compound  symmetry  functional  result
KLuO2  #166  r2SCANh  electronic permittivity 3.29; lowest optical vibration at Γ 105 cm⁻¹; highest vibration at Γ, with the longitudinal shift 532 cm⁻¹
copper(II) metavanadate (CuV2O6)  #2  HSE06, on the structure from r2SCAN  electronic permittivity 4.50
Li2ZnGeO4  Pc  r2SCAN meta-GGA  electronic permittivity 3.10
crednerite CuMnO2  -  HSE06, on the structure from r2SCAN  electronic permittivity 5.78
BaGa2O3S  #44  r2SCANh  electronic permittivity 3.63; lowest optical vibration at Γ 68 cm⁻¹; highest vibration at Γ, with the longitudinal shift 827 cm⁻¹
Ba2Cu2O3  #12  r2SCANh  electronic permittivity 3.92; lowest optical vibration at Γ 55 cm⁻¹; highest vibration at Γ, with the longitudinal shift 811 cm⁻¹
Ba2TiOF6  #9  HSE06 hybrid DFT  electronic permittivity 2.58; lowest optical vibration at Γ 59 cm⁻¹; highest vibration at Γ, with the longitudinal shift 947 cm⁻¹
Bi24Nb2O41  #16  r2SCAN meta-GGA  electronic permittivity 5.56; lowest optical vibration 22 cm⁻¹; highest vibration at Γ, with the longitudinal shift 805 cm⁻¹
magnesium antimonate (MgSb2O6)  #136  r2SCANh  electronic permittivity 3.64; lowest optical vibration at Γ 116 cm⁻¹; highest vibration at Γ, with the longitudinal shift 823 cm⁻¹
HgCd4Te5  I-4  r2SCAN meta-GGA  electronic permittivity 8.48; lowest optical vibration at Γ 31 cm⁻¹; top vibration frequency 159 cm⁻¹
iron titanium trioxide (FeTiO3)  #9  HSE06, on the structure from r2SCAN+U  electronic permittivity 5.56
strontium nickel molybdate (Sr2NiMoO6)  #87  HSE06, on the structure from r2SCAN+U  electronic permittivity 4.73